First-principles data

| formula | symmetry | theory | result |
|---|---|---|---|
| In3Ag2IrY3 | P-62m | r2SCAN | nearest-neighbour Ir–In distance 2.80 Å; nearest-neighbour Ag–In distance 2.90 Å; nearest-neighbour Y–Ir distance 3.00 Å |
| CoScSi2 | Cmcm | r2SCAN | Sc 3d PDOS at EF (states/eV/Sc atom) 0.38; Co 3d PDOS at EF (states/eV/Co atom) 0.26; Si 3p PDOS at EF (states/eV/Si atom) 0.093 |
| ZrNi2Si | Cmcm | r2SCAN | resistivity–mean free path product along the worst axis 20.4 ×10⁻¹⁶ Ω m² |
| IrPSe | Pca21 | HSE06 | computed Eg 2.12 eV |